Simulation summary

NiRhCuZn [F4̄3m], V(Ni)[0] center, Ni-rich conditions; r2SCAN; ΔEf 0.88 eV
LaTiGe [P4/nmm], V(La)[0] center, La-rich conditions; r2SCAN; ΔEf 2.90 eV
Co₂MnSi [P4/mmm], V(Mn)[0] center, Mn-rich conditions; r2SCAN; ΔEf 3.02 eV
Ca3Al2N4 [C2/c], neutral Ca vacancy, site 4e at 0 0.1 0.25, Ca-rich; r2SCAN; ΔEf 4.63 eV
Mn₄Co₁₁Ga₅ [R3̄m], V(Mn)[0] center, Wyckoff position 6c at (0, 0, 0.2), Mn-rich limit; r2SCAN (remark: ends as Co on Mn's site beside a vacancy of Co); ΔEf 1.45 eV
LiBC4N4 [P-43m], neutral Li vacancy, Li-rich; r2SCAN; ΔEf 8.07 eV
C₁₇H₁₅CdNO₆ [C2/c], V(C)[0] center, Wyckoff site 8f, x = 0.12, y = 0.21, z = 0.29, C-rich chemical potential; r2SCAN+rVV10; ΔEf 0.56 eV
V6O13 [C2/m], neutral O vacancy, site 4i at 0.11 0 0.8, O-rich; r2SCAN+U; ΔEf 2.54 eV
Sc₂W₃Si₄ [Pnma], V(Sc)[0] center, Sc-rich conditions; r2SCAN; ΔEf 3.06 eV
Sc₂SbS [Pnma], V(Sc)[0] center, Wyckoff position 4c at (0.16, 0.25, 0.24), Sc-rich limit; r2SCAN; ΔEf 2.21 eV
Mg2RhPd [Fm-3m], neutral Rh vacancy, Rh-rich; r2SCAN; ΔEf 0.93 eV
copper zinc silicon sulfide [Pmn2₁], V(S)[0] center, Wyckoff position 2a at (0, 0.68, 0.34), S-rich limit; r2SCAN; ΔEf 3.03 eV
Ca₆AgAu₂ [Immm], V(Ag)[0] center, Wyckoff position 2a at (0, 0, 0), Ag-rich limit; r2SCAN; ΔEf 0.78 eV
diaspore (aluminum oxyhydroxide) [Pnma], V(O)[0] center, Wyckoff position 4c at (0.45, 0.25, 0.3), O-rich limit; r2SCAN; ΔEf 4.75 eV
MgFeF₄ [C2/c], V(F)[0] center, Wyckoff site 8f, x = 0.18, y = 0.2, z = 0.18, F-rich chemical potential; r2SCAN+U; ΔEf 6.15 eV
LiErO₂ [P2₁/c], V(O)[0] center, in the oxygen-rich limit, 4e position at fractional coordinates 0.49, 0.17, 0.16; r2SCAN; ΔEf 7.06 eV